Computed values

Task: estimate the MACE-MPA-0 (machine-learned potential) result for Sc2GaN3 in I4/mmm, no. 139 (under uniaxial strain of -3% in the [001] direction).
Answer: elastic strain energy 8.042 meV/atom and uniaxial normal stress (compression negative) -8.069 GPa

Q: What does DFT (PBEsol) give for 2H-LiNbS2 in P63/mmc (-1% uniaxial strain along [0001])?
A: The elastic strain energy is 0.739 meV/atom and the uniaxial normal stress (compression negative) is -1.269 GPa.

Q: What does MACE-MPA-0 (machine-learned potential) give for CaC2-type LaC2 (+2% strain along [110], no Poisson relaxation)?
A: The elastic strain energy is 3.578 meV/atom and the uniaxial normal stress (compression negative) is 3.214 GPa.

Task: estimate the DFT-LDA result for alpha-CuGaO2 (-1% isotropic strain within the (0001) plane).
Answer: elastic strain energy 3.130 meV/atom